DFT results

Calculations on NaSnS2 in R-3m (compare: mixture) with BEEF-vdW yield an E_f (BEEF-vdW) of -0.726 eV atom⁻¹, a standard deviation σ_BEEF of the formation energy E_f of 0.107 eV atom⁻¹, a spread in the energy relative to the mixture of competing phases of 12 meV per atom and a fraction of the ensemble in which it is lower in energy than the mixture of competing phases of 0.00 %.